Computed values

crystal	case	theory	remark	result
amorphous In-Ga-Zn oxide (In:Ga:Zn = 3:2:1)	O atom (bonded to 2 In and 1 Zn at 1.98 to 2.12 Å), defect-free, quenched sample 5	r2SCAN	such values missed their lab check; a learned potential made the glass	NQCC C_Q for ¹⁷O -3.80 MHz; electric-field-gradient (EFG) asymmetry η 0.74
loss of one ligand from Al(N(CH₃)₂)3* to form Al(N(CH₃)₂)2* and N(CH₃)₂* on aluminum/ruthenium-terminated RuAl(110)	-	rev-vdW-DF2	this method puts whole depositions too far uphill	ΔE_rxn (species adsorbed separately) 0.28 eV
a-HfO₂/a-InGaZnO₄ interface with a nearby oxygen vacancy	0.8 Å into the amorphous InGaZnO4 from interface 1	TASK	one site in one model; one charge is only metastable; the glass itself may hold the carrier; a nearby site is lower; a lower state of another sort isn't counted; includes a wider rearrangement of the stack; a lower structure may be missing; the same calculation in HSE06 missed its lab check	thermodynamic charge-state transition energy (+2/0) measured from the valence band top of amorphous InGaZnO₄ 2.48 eV
W-site In in amorphous WSi₂	mean over sites	PBEsol on r²SCAN geometries	not checked against measurements; a learned potential made the glass; some hops differ from the host atom's; only 2 sites gave a value; sites were chosen for an easy hop of the host's atom	dopant–vacancy pair binding energy, adjacent W vacancy, positive if attractive 0.42 eV